{"compound": "ErPt2Si", "space_group": "Pnma", "method": "r2SCAN", "K_0 [GPa]": 165}
{"compound": "Ta3AlC", "space_group": "Cmcm", "system": "(010)-oriented surface", "method": "PBEsol", "work function [eV]": 4.38}